Simulation summary

CoCuAl2 (space group Cmme) was studied in hybrid DFT (HSE06), where its theoretical band gap equals 0.0 eV. Co4Pd3Fe2 (space group C2/m) was studied in DFT (PBEsol), where its Fe-site bond length averaged over the 12 nearest neighbours equals 2.565 Å. BiO4Ta (space group I4_1/amd) was studied in DFT (r2SCAN), where its volumetric mass density equals 7.962 g/cm3, its average nearest-neighbor distance equals 1.940 Å, its lattice constant a equals 7.456 Å, its lattice parameter c equals 6.812 Å and its Ta-site bond length averaged over the 4 nearest neighbours equals 1.855 Å. In experiments on BiO4Ta (phase not stated), the density is 9.149 g/cm³ (from XRD lattice parameters). Ga2Ru2Sr (space group I4/mmm) was studied in MS2, where its enthalpy of formation equals -0.2 eV/atom. CsNaBr2 (space group P4/nmm) (+0.75% biaxial strain in the (001) plane) was studied in optB88-vdW, where its mh* (harmonic average over directions) equals 1.387 m_e. S4Te4Ti3V (space group P3m1) (on the lattice of VSn3S4Te4) was studied in rVV10, where its net spin moment equals 0.1 Bohr magnetons per atom. Within DFT (r2SCAN), PPbZr2 (space group P6_3/mmc) (-1% biaxial strain in the (10-10) plane) is found to have an E_strain of 1.064 meV per atom and a half-trace of the in-plane stress tensor (compression negative) of -0.920 GPa. Within r2SCAN+D3(BJ), Se2Zr (space group R-3m) is found to have a volume of 26 Å³ per atom. Cd5Hg3Se6Te2 (space group R3m) (-0.75% uniaxial strain along [1-100]) was studied in Stillinger-Weber (force field), where its volume equals 29 Å³ per atom. Within r2SCAN+D3(BJ), C4H5BrN2O (space group P-1) (-3% biaxial strain in the (001) plane) is found to have a mh* (harmonic average over directions) of 2.974 m_e, an E_strain of 1.508 meV per atom and a half-trace of the in-plane stress tensor (compression negative) of -0.798 GPa. CoTi6W5 (space group Immm) was studied in DFT (r2SCAN), where its enthalpy of formation equals 0.0 eV/atom. Within hybrid DFT (HSE06), La2AgGa (space group Fm-3m) is found to have an enthalpy of formation of -0.5 eV/atom.